DFT results

crystal  symmetry  system  theory  result
nitratine (NaNO3)  R-3c  -1.5% biaxial strain in the (11-20) plane  DFT-PBE  energy relative to the unstrained cell 1.365 meV/atom; mean in-plane stress, positive in tension -0.780 GPa
N2 Si1 Zn1  R3m  +1.6% biaxial strain in the (0001) plane  DFT (LDA)  energy relative to the unstrained cell 6.343 meV/atom; mean in-plane stress, positive in tension 6.630 GPa
Hf1 O4 Zr1  P-4m2  +3% uniaxial strain along [110], other dimensions held  PET-OMat-S+D3(BJ) (machine-learned potential)  energy relative to the unstrained cell 14.01 meV/atom; uniaxial stress, positive in tension 13.10 GPa
S3 Se1 Sn2  -  2D slab, +2% biaxial strain in its plane  PET-OMat-S (machine-learned potential)  energy relative to the unstrained cell 7.704 meV/atom; mean in-plane stress, positive in tension 1.460 N/m